DFT results

Task: estimate the HSE result for Ta5TiC5Si in Cm.
Answer: density of electronic states g(E) within roughly 0.4 eV on either side of the Fermi level 0.256 states/eV per atom

Q: What does r²SCAN give for a (010)-oriented CaMgPd surface in Pnma (8.6 Å film)?
A: The computed VBM–CBM gap is 0.00 eV.

Task: estimate the GGA-PBEsol result for a (100)-oriented Cs2AgBiCl6 surface in I4/m (15.1 Å film).
Answer: surface formation energy 0.22 J/m²

Task: estimate the GGA-PBEsol result for Pd2AgCuIn in R3m.
Answer: volume 15.7 Å3/atom

Task: estimate the HSE result for the point defect W_V (4-fold site) in MgV4O10 in P-1 (1 in 8).
Answer: net spin magnetisation per cell 5 μB and max. atomic spin moment ms 1.744 μB

Q: What does GGA-PBEsol give for Mg2ZnS3 in Cc?
A: The computed width of the largest electronic gap close to EF is 2.857 eV and the computed electronic gap between occupied and empty levels is 2.857 eV.

Task: estimate the vdW-DF2 result for a (010)-oriented Sr2PtZn surface in P21/m (8.8 Å film).
Answer: density of electronic states g(E) within roughly 0.2 eV on either side of the Fermi level 0.478 states/eV per atom

Task: estimate the HISS result for Cs2RbNbOF5 in I4mm (remark: doubtful: the average over energy may be far from the value at the Fermi level itself, and can even change the other way).
Answer: density of electronic states g(E) within roughly 0.2 eV on either side of the Fermi level 0.552 states/eV per atom

Task: estimate the optB86b-vdW result for Rh4Ni3PtGe4 in P-43m.
Answer: volume 15.0 Å3/atom

Task: estimate the r²SCAN result for Sc2Pd2Ag in P4/mbm.
Answer: density of electronic states g(E) within roughly 0.4 eV on either side of the Fermi level 0.674 states/eV per atom

Task: estimate the HSE result for the point defect Lu_Sc in ScSi2 in C2/c (1 in 16).
Answer: density of electronic states g(E) within roughly 0.4 eV on either side of the Fermi level 0.320 states/eV per atom

Task: estimate the r²SCAN result for Sn4Hg2SeS2Te3 in Pm.
Answer: volume 30.4 Å3/atom

Task: estimate the PET-MAD-S 1.6 (machine-learned potential) result for Rb2TeCl4Br2 in I4/mmm.
Answer: volume 32.2 Å3/atom

Task: estimate the GGA-PBEsol result for the point defect Ru_Ir in La5Ir2O12 in C2/m (1 in 4) (remark: doubtful: the cells may be in different spin or electronic states, so their differences needn't come from the stated change).
Answer: substitution energy -0.61 eV

Task: estimate the r²SCAN result for Cu10In5B5As2S18 in P1 (close pair).
Answer: computed width of the largest electronic gap close to EF 1.266 eV and computed electronic gap between occupied and empty levels 0.000 eV

Task: estimate the GGA-PBEsol result for K2CdCl4 in C2/m.
Answer: ΔHf -1.64 eV per atom

Task: estimate the mBEEF result for MgHgSe2 in Pmn21.
Answer: volume 27.8 Å3/atom

Q: What does GGA-PBEsol give for Sr2Au6Ge3 in P31m?
A: The density of electronic states g(E) within roughly 0.4 eV on either side of the Fermi level is 0.377 states/eV per atom.

Task: estimate the GGA-PBEsol result for the neutral point defect V_C in W2Cr2CN3 in P-6m2 (32-atom cell).
Answer: density of electronic states g(E) within roughly 0.4 eV on either side of the Fermi level 0.528 states/eV per atom

Task: estimate the DFT-LDA result for YCr2O6 in P-31m.
Answer: density of electronic states g(E) within roughly 0.4 eV on either side of the Fermi level 0.465 states/eV per atom, spin polarisation near the Fermi level 98.79 % and max. atomic spin moment ms 1.298 μB

Q: What does WC give for a neutral Y vacancy in SrCa2YPt in P4/mmm (30-atom cell, from the pure elements) (remark: doubtful: it includes the strain energy of another functional's geometry)?
A: The E_f is 1.84 eV.

Task: estimate the r2SCAN+rVV10 result for the point defect Zn_Pd in Y2CoPdC in P4/mmm (1 in 6).
Answer: substitution energy 0.79 eV

Task: estimate the HSE result for a neutral Al-on-As antisite (site 4 of 4) in GaAl3As4 in P3m1 (32-atom cell, from the pure elements) (remark: doubtful: it includes the strain energy of another functional's geometry).
Answer: E_f 4.03 eV

Q: What does r²SCAN give for the point defect Pb_Si (site 3 of 5) in Ti4Nb4Si5Ge3 in Pm (1 in 10)?
A: The substitution energy is 2.18 eV.

Task: estimate the EAM (force field) result for Ta11W in Cmmm.
Answer: B0 201 GPa

Q: What does PET-OMat-S (machine-learned potential) give for a neutral In vacancy in wurtzite InN in P63mc (36-atom cell, In-rich)?
A: The E_f is 6.01 eV.

Task: estimate the MS0 result for the neutral point defect V_In in Pt4InP in P4/mmm (24-atom cell).
Answer: density of electronic states g(E) within roughly 0.4 eV on either side of the Fermi level 0.377 states/eV per atom

Task: estimate the DSH result for the point defect Se_Ge in Bi2Ge3O9 in P63/m (1 in 6).
Answer: computed width of the largest electronic gap close to EF 5.456 eV and computed electronic gap between occupied and empty levels 5.456 eV

Task: estimate the HSE12 result for Cl substituting for S (site 1 of 2) in a sheet of TiS2I2 (1 in 12) (remark: doubtful: the run may have ended in a false, metastable or unconverged electronic or spin state).
Answer: computed width of the largest electronic gap close to EF 2.175 eV, computed electronic gap between occupied and empty levels 2.175 eV and max. atomic spin moment ms 0.485 μB

Task: estimate the HSE03 result for a neutral Te vacancy (site 3 of 3) in NbW3S5Te3 in P3m1 (36-atom cell).
Answer: density of electronic states g(E) within roughly 0.4 eV on either side of the Fermi level 0.144 states/eV per atom

In experiments on undoped Mg2Si (cubic, Fm-3m), the band gap is 0.77 eV.
Task: estimate the HSE06@PBE result for the point defect Ca_Mg in Mg2Si in Fm-3m (1 in 16).
Answer: computed width of the largest electronic gap close to EF 0.697 eV and computed electronic gap between occupied and empty levels 0.697 eV

Task: estimate the r2SCAN+rVV10 result for the neutral point defect V_Cs in Cs2ThCl6 in P-3m1 (27-atom cell, from the pure elements) (remark: doubtful: it includes the strain energy of another functional's geometry).
Answer: E_f 6.54 eV